DFT results

AgSiBTe4 (space group I-4) by r²SCAN → volume 28.7 Å³/atom
lithium manganese orthosilicate (Li2MnSiO4) (space group Cmc2_1) by PBE → largest atomic moment 3.89 μB, magnetisation 0.00 T, lead of parallel spins over the best other order -12 meV per magnetic atom
Mn4PN5 (space group C222) by r²SCAN → formation energy -0.60 eV/atom
Cs2KGaF6 (space group Fm-3m) by r2SCAN+rVV10 → shear modulus 22 GPa, Young's modulus 57 GPa
Fe2SnS4 (space group I4) by HSE06 → calculated least direct gap 2.18 eV
LiSrNbO4 (space group I-4) by HSE06 → calculated least direct gap 6.50 eV, density 4.06 g/cm³, energy above competing phases 51 meV/atom
NiMo2O7 (space group C2) by r2SCAN+U → magnetic moment 0.00 μB/atom
Bi2MnS4 (space group C2/m) by HSE06 → calculated least direct gap 2.12 eV